Simulation summary

* cubic AgIF6 (space group Fm-3m): r2SCAN meta-GGA energy of formation -1.47 eV/atom